Computed values

| compound | space group | case | measured | theory | remark | surface energy [J/m²] |
|---|---|---|---|---|---|---|
| PtPd₂Bi₃ | R-3c | (11-20) face, t_film = 7.4 Å | - | PBE | doubtful: it includes the strain energy of another functional's geometry | 0.69 |
| wurtzite AlSb | P6₃mc | (10-10) face, t_film = 15.0 Å | - | LAK | doubtful: it includes the strain energy of another functional's geometry | 0.60 |
| corundum-type In₂O₃ | R-3c | (0001) face, t_film = 7.2 Å | - | PBE | doubtful: it includes the strain energy of another functional's geometry | 1.04 |
| rutile (TiO₂) | - | (100) face, t_film = 9.2 Å | TiO2 (rutile, P42/mnm): mean surface energy 2.2 J/m² (calorimetry) | SevenNet-0+D3(BJ) (machine-learned potential) | - | 1.00 |
| β-Si₃N₄ | - | (0001) face, t_film = 5.8 Å | Si3N4 (phase not stated): mean surface energy 1.8 J/m² (clean powder) | RPBE+D3 | doubtful: it includes the strain energy of another functional's geometry | 2.82 |
| zinc-blende GaAs | F-43m | (110) surface, 12.2 Å film | surface energy 0.86 J/m² (zinc-blende, (110) face) | PET-OMat-S (machine-learned potential) | - | 0.55 |
| rocksalt BaO | Fm-3m | (110) face, t_film = 7.9 Å | - | PBE | - | 0.61 |
| Zn₃STe₂ | Cm | (010) face, t_film = 12.6 Å | - | PET-MAD-S 1.6 (machine-learned potential) | - | 0.34 |